Calculated properties

HSE06@PBE gives an atomically thin sheet of Al5InTe3Se3 a calculated energy gap of 2.4 eV. revPBE gives KBiHf2O6 (space group Amm2) a calculated energy gap of 3.5 eV.